Relaxed structures from a DFT study of the aqueous cleavage of the Hf-O bond of HfF3-OHf(OH)3 (a cluster model of HfO2) by HCl; 3 further explicit waters, its parts already together

They can include metastable forms and fragments. Learned potentials proposed many of the starting structures.

The reactants' complex (1 Cl, 3 F, 10 H, 2 Hf and 7 O atoms, singlet), relaxed in B3LYP-D4 in a continuum of water:
23
pbc="F F F"
O -1.466 1.385 2.016
Hf -0.669 0.402 0.531
O -2.778 -0.056 -0.281
O -0.22 -0.46 -1.528
O 1.291 0.639 0.842
Hf 2.847 -0.454 0.468
F 2.406 -1.294 -1.304
F 4.027 -0.7 2.048
F 4.09 0.838 -0.381
Cl -0.844 1.583 -3.699
O -0.648 -1.517 1.234
O 1.806 -2.284 1.245
O -0.879 2.262 -0.739
H -1.98 1.973 2.576
H -3.451 0.64 -0.206
H -0.381 0.118 -2.324
H -2.866 -0.425 -1.175
H -1.371 -2.152 1.133
H 0.799 -2.109 1.281
H -1.571 2.898 -0.497
H 2.07 -2.636 2.11
H 0.69 -0.818 -1.614
H -0.902 2.168 -1.736

The products' complex (1 Cl, 3 F, 10 H, 2 Hf and 7 O atoms, singlet), relaxed in B3LYP-D4 in a continuum of water:
23
pbc="F F F"
O -3.39 1.2 1.436
Hf -2.028 0.531 0.115
O -0.762 0.4 2.014
O -1.495 -1.45 0.061
O -3.112 0.599 -1.502
Hf 2.727 -0.883 0.059
F 1.554 -0.791 1.703
F 3.424 -0.957 -1.796
F 4.304 0.027 0.819
Cl 3.554 -3.133 0.655
O 1.918 1.129 -0.338
O 0.891 -1.699 -0.844
O -0.538 1.808 -0.48
H -4.258 1.51 1.14
H 0.122 -0.04 1.938
H -2.073 -2.083 -0.391
H -0.622 1.221 2.512
H 0.924 1.394 -0.402
H 2.435 1.768 -0.852
H 0.826 -1.873 -1.795
H -0.065 -1.626 -0.473
H -3.658 0.623 -2.292
H -0.677 2.324 -1.288

An intermediate (1 Cl, 3 F, 10 H, 2 Hf and 7 O atoms, singlet), relaxed in B3LYP-D4 in a continuum of water:
23
pbc="F F F"
O -1.511 2.696 -1.329
Hf -0.642 1.384 -0.143
O -0.722 -0.187 -1.804
O -2.762 0.583 0.262
O -0.208 -0.413 1.043
Hf 1.078 -2.109 0.891
F 0.197 -2.468 -0.915
F -0.157 -3.372 1.776
F 1.926 -1.591 2.616
Cl 2.833 -3.815 0.407
O 1.326 1.562 -0.708
O 2.418 -0.686 -0.176
O -0.598 2.503 1.513
H -2.242 3 -1.878
H -0.391 -1.095 -1.58
H -3.46 0.801 -0.379
H -0.314 0.059 -2.649
H 1.851 2.31 -0.386
H 2.99 -0.971 -0.905
H -0.596 -0.325 1.93
H 2.042 0.24 -0.416
H -2.871 -0.358 0.478
H -0.189 2.25 2.352

The reactants' complex (1 Cl, 3 F, 10 H, 2 Hf and 7 O atoms, singlet), relaxed in B3LYP-D4 in a continuum of water:
23
pbc="F F F"
O -3.108 1.489 0.593
Hf -1.315 0.749 0.342
O -0.984 1.188 -1.591
O 0.328 -2.491 -0.357
O 0.766 0.224 0.589
Hf 2.054 -1.084 -0.511
F 2.797 -2.413 -1.784
F 2.83 -1.9 1.111
F 3.497 0.253 -0.7
Cl 1.981 1.703 3.043
O -1.749 -1.216 0.493
O 1.04 -0.246 -2.314
O -0.718 2.177 1.913
H -3.788 2.028 1.011
H -1.664 1.492 -2.209
H -0.553 -2.097 -0.041
H 1.245 0.627 1.36
H -2.648 -1.571 0.442
H 0.226 0.336 -2.153
H -1.374 2.582 2.503
H 0.841 -0.827 -3.066
H 0.134 -3.114 -1.075
H 0.164 2.113 2.4
